Calculated properties

[EAM (force field)] PdPtFe2 (Cmmm, no. 65): lowest ω_opt(Γ) (< 0 if imaginary) = 52.04 cm-1
[rev-vdW-DF2] Mo2SeTe3 (P-6m2, no. 187), +0.5% (0001) biaxial strain: εzz (z normal to the (0001) plane) = -0.239 %
[optB88-vdW] PbSiP2 (P3m1, no. 156), -1.5% equibiaxial strain in (0001), other strain components zero: DOS within ~0.2 eV of EF = 0.095 states/eV per atom
[HSE06 hybrid DFT] ZrPbO3 (Amm2, no. 38): theoretical smallest valence-to-conduction band gap at the same k-point = 3.985 eV
[DFT (PBEsol)] Ga2NAs (Cm, no. 8), -1% (001) biaxial strain: theoretical Eg = 0.00 eV
[DFT (PBE)] TiO2 (P42/nmc): theoretical Eg = 2.46 eV; vs experiment: TiO2 (phase not stated): band gap 3.05 eV (above 800 K)
[r2SCAN meta-GGA] GdNaO2 (I41/amd, no. 141): magnetization M = 1.75 μ_B/atom
[PBE+D3(BJ)] SnPbP2 (R3m, no. 160), +3% (0001) biaxial strain: strain energy per atom = 12.53 meV per atom, mean biaxial stress (tension positive) = 2.146 GPa